Crystal & System & Theory & Remark & Activation entropy at 298 K and 1 bar (from separated reactants, singlet path) [J/(mol K)] & Zero-point contribution to the activation enthalpy (from separated reactants, singlet path) [kJ/mol] \\
\hline
gas-phase reaction Ru(C2H5)Cp(CO)2 + cyclo[OSiH2OSiH2] → Ru(OSiH2OSiH2CH2CH3)Cp(CO)2 & second reactant: a molecular model of a siloxane ring of two Si; surface modeled: silica & ωB97X-D3(BJ) & - & -175.7 & -3.5 \\
vapor-phase conversion of MoCl$_{4}$ into MoH(NH$_{2}$)Cl$_{4}$ via NH$_{3}$ oxidative addition & - & ωB97X-D3(BJ) & - & -158.2 & 1.3 \\
gas-phase reaction Hf(CH3)2Cp2 + HOSiH2OSiH2OH → Hf(OSiH2OSiH2OH)(CH3)2Cp + CpH & second reactant: a molecular model of a pair of neighbouring silanols; surface modeled: silica & ωB97X-D3(BJ) & another of the model's groups binds in the highest saddle, which may lie too low & -217.0 & -10.6 \\
gas-phase silylation reaction Co(CH$_{2}$CHCH$_{2}$)(CO)$_{3}$ + SiH$_{2}$Cl$_{2}$ → Co(SiHCl$_{2}$)(CO)$_{3}$ + CH$_{3}$CHCH$_{2}$ & - & ωB97X-D3(BJ) & - & -172.3 & -0.2 \\